Simulation summary

r2SCAN predicts that Pt2Te3 (R-3m) has a bulk modulus of 48 GPa.

r2SCAN+rVV10 gives Li2Pb5Cl12 (C2/m) a bulk modulus of 35 GPa.

PBEsol predicts that Sr23BeHf4O32 (Cm) has a bulk modulus of 87 GPa.

r2SCAN predicts that Hf2Sb3Te (Cm) has a bulk modulus of 81 GPa.

r2SCAN+U gives tetragonal spinel Cu2GeO4 a bulk modulus of 122 GPa.

r2SCAN predicts that Y3In5S12 (P21/m) has a bulk modulus of 64 GPa.

r2SCAN predicts that NaNd(SO4)2 (P-1) has a bulk modulus of 66 GPa.

r2SCAN predicts that La3Co4Si4 (Immm) has a bulk modulus of 93 GPa.